Calculated properties

[r2SCAN-D4/SMD//B3LYP-D4] H3PO4 attack on a Si(OH)F2-OSiH3 cluster representing SiO2 with Si–O bond rupture in aqueous medium, no further explicit waters, etchant at 1 mol/L, associative path (remark: this method missed its lab check): G(product complex) − G(separated reactants) at 25 °C = 33.0 kJ/mol
[transition-state theory on r2SCAN+rVV10] a single Zn adatom on Al(110) (remark: this method missed its lab check on barriers): rate constant k_hop(25 °C) per path, second easiest direction = 0.54 s⁻¹, rate constant k_hop(100 °C) per path, second easiest direction = 200 s⁻¹, rate constant k_hop(250 °C) per path, second easiest direction = 180000 s⁻¹, rate constant k_hop(400 °C) per path, second easiest direction = 7.5e+06 s⁻¹
[r2SCAN-D4/SMD//B3LYP-D4] hydrolytic cleavage of the silicon–oxygen bond of the SiGe model compound SiH(GeH3)2-OH by H2O in an aqueous medium, 3 further explicit waters, in pure water, associative path (remark: this method missed its lab check; the change with temperature is unreliable): log₁₀(k_TST/s⁻¹) per bond (pure H₂O, 80 °C) = 0.1, log₁₀(k_TST/s⁻¹) per bond (pure H₂O, 160 °C) = 0.9
[PW6B95-D3(BJ) on a saddle from the learned potential OrbMol-v2] oxo-transfer reaction NiCl2 + N2O → NiOCl2 + N2 in the gas phase (remark: not checked against measurements; DFT didn't confirm this saddle; a far lower saddle may exist): transition-state electronic energy relative to the separated reactants, triplet path = 192.8 kJ/mol